Calculated properties

Crystal  Space group  System  Theory  Result
Ta  P-421m  (110) surface, ending in 2 Ta over 2 Ta and 4 Ta  DFT (r2SCAN)  outward displacement of the outermost Ta atoms relative to the slab centre -0.22 Å
trigonal CGaHfNb  P-3m1, No. 164  (10-10) face, terminated by Ga (out of HfNbGa), with HfNb (out of HfNbGa) and 2 C beneath  DFT (r2SCAN)  outward displacement of the outermost Ga atoms relative to the slab centre -0.31 Å
triclinic Bi₄MgO₈  P-1, No. 2  (1 0 -1) face, Bi-terminated, with O beneath  DFT (r2SCAN)  outward displacement of the outermost Bi atoms relative to the slab centre -0.14 Å
Mg2NiTa2O8  C2/c  (001) surface, ending in O over 2 O  r2SCAN+U  outward displacement of the outermost O atoms relative to the slab centre 0.04 Å
CuAu-ordered GaInP₂  P-4m2, No. 115  (1 1 2) face, P-terminated, with InGa beneath  DFT (r2SCAN)  outward displacement of the outermost P atoms relative to the slab centre 0.20 Å
KPrF4  Pnma  (100) surface, ending in half a plane of F over 2 F and F  DFT (r2SCAN)  outward displacement of the outermost F atoms relative to the slab centre -0.16 Å
Ca2Ti3O8  C2/m  (100) surface, ending in Ca over 4 O  DFT (r2SCAN)  outward displacement of the outermost Ca atoms relative to the slab centre -0.40 Å
monoclinic Rh₂Sc₃Y₂  C2/m, No. 12  (1 0 0) face, terminated by a half layer of Sc, with Sc and YRh beneath  DFT (r2SCAN)  outward displacement of the outermost Sc atoms relative to the slab centre -0.19 Å
monoclinic O₈RbV₃  P2₁/m, No. 11  (0 1 0) face, terminated by O (out of VO), with V (out of VO), O, O, RbVO₂, O, O and VO beneath  DFT (r2SCAN)  outward displacement of the outermost O atoms relative to the slab centre -0.20 Å
trigonal InSiTe₃  P-31m, No. 162  (10-13) face, Te-terminated, with Te, SiTe, In, Te and Te beneath  r2SCAN+rVV10  outward displacement of the outermost Te atoms relative to the slab centre -0.14 Å
rhombohedral B₂BaGa₂O₇  R32, No. 155  (10-14) face, O-terminated, with Ga, O and O beneath  DFT (r2SCAN)  outward displacement of the outermost O atoms relative to the slab centre -0.28 Å
monoclinic In₂₁La₄Pd₁₀  C2/m, No. 12  (2 0 -1) face, In-terminated, with In and La beneath  DFT (r2SCAN)  outward displacement of the outermost In atoms relative to the slab centre -0.09 Å
monoclinic AlGd₂Ge₂  C2/c, No. 15  (2 0 -1) face, Gd-terminated, with Ge beneath  DFT (r2SCAN)  outward displacement of the outermost Gd atoms relative to the slab centre -0.18 Å
triclinic F₁₂MnSb₂  P-1, No. 2  (0 1 1) face, F-terminated, with F and F beneath  r2SCAN+U+rVV10  outward displacement of the outermost F atoms relative to the slab centre 1.41 Å
orthorhombic PtBi₂ (platinum dibismuthide)  Pbca, No. 61  (0 0 1) face, Bi-terminated, with Pt beneath  r2SCAN+rVV10  outward displacement of the outermost Bi atoms relative to the slab centre -0.10 Å
triclinic C₂₀H₄₄Li₂N₄  P-1, No. 2  (0 0 1) face, H-terminated, with H (out of CH₂), CH (out of CH₂), H (out of CH₂), CH, CH (out of CH₂) and 2 H beneath  r2SCAN+rVV10  outward displacement of the outermost H atoms relative to the slab centre 0.00 Å